DFT results

crystal, case, theory, remark, result
the reaction CH3OH* → CH3O* + H* on Ru(0001) precovered with 1.3 (Cp) per nm², 1.59 nm² cell, rev-vdW-DF2, this method missed its lab check on clean surfaces' barriers, activation barrier relative to the adsorbed reactant 0.62 eV; reverse activation barrier from the separately adsorbed products 1.29 eV
reaction MoCp2Cl2* → Mo(cyclo[CCHCHCHCH])CpCl2* + H* on Mo(110) precovered with 6.8 Cl per nm², periodic surface cell of 1.75 square nanometres, optB88-vdW//rev-vdW-DF2, the same calculation in rev-vdW-DF2 missed its lab check on clean surfaces' barriers; an adsorbed state may be short-lived, activation barrier relative to the adsorbed reactant 0.78 eV
IrF₆(ads) → IrF₅(ads) + F(ads) on Ir(211) at an Al precoverage of 3.7 nm⁻², periodic surface cell of 1.09 square nanometres, rev-vdW-DF2, this method missed its lab check on clean surfaces' barriers; the surface itself rearranges; it may split as it lands, activation barrier relative to the adsorbed reactant 0.02 eV